Computed values

Compound  System  Method  Remark  Result
non-crystalline In–Ga–Zn oxide with [In]:[Ga]:[Zn] = 5:1:6  In atom (bonded to 5 O at 2.08 to 2.27 Å), defect-free, quenched sample 3  HSE06 on r2SCAN geometries  such values missed their lab check, which had only other elements; a learned potential made the glass  QCC C_Q for In-115 282 MHz
isolated system of one neutral scandium atom and one neutral manganese atom  lowest electronic state found, head-on collision, by centre-of-mass energy  scalar-relativistic CCSD(T)  not checked against measurements; less sure, as one determinant describes the pair poorly  apsis of the collision at 3 eV 1.594 Å; apsis of the collision at 10 eV 1.338 Å
clean RuAl(110)  intact adsorbed SiCl4, coverage 1.00 per nm²  r2SCAN on r2SCAN+rVV10 geometries  at best metastable, as a reacted form is lower  work function with the adsorbate present 4.08 eV
amorphous oxide of In and Ga in the atomic ratio 1:1  O atom (of a hydroxyl; neighbours Ga at 1.90 Å (which has 4 O), In at 2.28 Å (6 O), In at 2.56 Å (7 O); H at 0.979 Å; 0.98 Å from the defect) at interstitial H (charge +1; as a hydroxyl; nearest metals Ga at 2.4 Å, In at 2.7 Å, Ga at 3.0 Å, Ga at 3.0 Å and In at 3.1 Å)  HSE06 ΔSCF on r2SCAN geometries  a learned potential made the glass; without the cell's charged background, about 0.2 eV higher per unit of positive charge  O 1s core-level binding energy shift relative to the O average in the defect-free film 1.37 eV